{"compound": "NbMgO₃F", "space_group": "C2/m", "method": "r2SCAN meta-GGA", "E above hull [meV/atom]": 49, "atomisation energy per atom [eV per atom]": 6.08, "mass density [g/cm^3]": 3.87}
{"compound": "Tl2IrBr2F4", "space_group": "C2/m", "method": "HSE06 hybrid DFT", "calculated smallest valence-to-conduction band separation at the same k-point [eV]": 1.67}
{"compound": "VSe₂ (vanadium diselenide)", "space_group": "C2/m", "method": "r2SCAN+rVV10", "volume [Å3/atom]": 21}
{"compound": "K₄GeO₄ (potassium orthogermanate)", "space_group": "P1̄", "method": "r2SCAN meta-GGA", "compression modulus [GPa]": 40}